Compound; Space group; System; Method; Remark; ΔE_f [eV atom⁻¹]
lanthanum gold aluminum germanide (La2Au3Al4Ge); P-4m2, No. 115; -; LAK; doubtful: it includes the strain energy of another functional's geometry; -0.7
Ti2Ni3; Cmcm; -; BEEF-vdW; doubtful: it includes the strain energy of another functional's geometry; -0.4
BaMn2PBi; I4mm, No. 107; -; HSE06; "not the ground state; doubtful: it includes the strain energy of another functional's geometry"; -0.3
Ba-Cu-Cd-Al compound Ba2CuCd4Al3; P-4m2, No. 115; -; PBEsol+D3(BJ); doubtful: it includes the strain energy of another functional's geometry; -0.1
strontium zirconium oxide (Sr4Zr3O10); I4/mmm, No. 139; -; r2SCAN; -; -3.5
RbLiH2Br2Cl2; C2, No. 5; C2 configuration, 22% heteroatomic pairs; PET-MAD-S 1.6 (machine-learned potential); -; -1.3
Zr-In-Al-Ga compound Zr8In4Al3Ga; I4/mmm, No. 139; -; PBEsol; -; -0.5
lithium superoxide (LiO2); Pnnm, No. 58; -; r2SCAN; -; -0.9
HfRu4Ge3; Pmmm; -; SCAN; doubtful: it includes the strain energy of another functional's geometry; -0.5
CsVCl3; P63/mmc; -; PBEsol; -; -1.6
calcium indium cadmium chloride (CaIn2CdCl6); R3, No. 146; -; r2SCAN; -; -1.6
strontium barium hafnium oxide (SrBaHf2O6); P4/mmm, No. 123; -; PBEsol; -; -3.4
sodium indium aluminum sulfide (Na2InAlS4); I-4, No. 82; -; HSE06; -; -1.2
SnPb3STe3; P3m1, No. 156; -; PBEsol; -; -0.2
Zr-Ir-Co compound Zr5Ir4Co; P4/mmm, No. 123; -; PBEsol; -; -0.7
CsKNaYCl6; F-43m, No. 216; -; r2SCAN; -; -2.4
SnSiC4As8; P-43m; -; PBEsol; -; 1.7
silver copper indium sulfide (AgCuIn2S4); I-42m, No. 121; -; r2SCAN; -; -0.6
Ag2C2N2SeS; Pm, No. 6; -; HSE06; doubtful: it includes the strain energy of another functional's geometry; 0.3
Sc-Cu-Zn compound ScCu2Zn; Pm-3m, No. 221; -; OFR2; doubtful: it includes the strain energy of another functional's geometry; -0.2
Ir-Co-Al compound IrCoAl2; P4/mmm, No. 123; -; r2SCAN; -; -0.8
MgHg3Se4; R3m; -; r²SCAN+rVV10; doubtful: it includes the strain energy of another functional's geometry; -0.5
HfW4Se10; P-3m1; -; HSE06; doubtful: it includes the strain energy of another functional's geometry; -0.5
Cu2WS5; C2/m; -; r2SCAN; -; -0.3
Zr4CoGa3; Pmm2; -; PBEsol; -; -0.6
rubidium magnesium silver telluride (RbMgAgTe2); I-4m2, No. 119; -; r2SCAN; -; -0.9
Hg3Zn4S5Se2; R3m, No. 160; -; PBEsol; -; -0.5
Hf2TiS6; P-31m; -; LDA; doubtful: it includes the strain energy of another functional's geometry; -1.6
strontium lead bromide (SrPb2Br6); R-3m, No. 166; -; r2SCAN; doubtful: it includes the strain energy of another functional's geometry; -1.6
platinum nickel germanide (PtNi7Ge4); P-3m1, No. 164; -; HSE06; -; -0.3
Li-Mg-Pd-Sn compound LiMgPdSn; P4222, No. 93; -; PET-OMat-S (machine-learned potential); -; -0.5
V-Pd-Cu compound V3PdCu; I4mm, No. 107; -; PBEsol; -; -0.1